Simulation summary

crystal	system	method	remark	initial-state In 1s binding energy relative to the average for indium in the defect-free film [eV]	In 1s binding energy shift in the initial-state approximation, relative to the same atom without the defect [eV]
amorphous InGaZnO$_{4}$ with a low mass density of 5.53 g cm⁻³	In atom (bonded to 5 O and 1 H; to 6 O without the defect; 2.00 Å from the defect) at interstitial H (charge -1; as H on metal; nearest metals In at 2.0 Å, In at 2.0 Å, Zn at 2.4 Å, Zn at 2.9 Å and In at 3.1 Å)	r²SCAN	not checked against measurements; a learned potential made the glass; usually not the lowest form at this charge; without the cell's charged background, about 0.2 eV higher per unit of positive charge; with the core hole its sign may differ	0.04	-0.33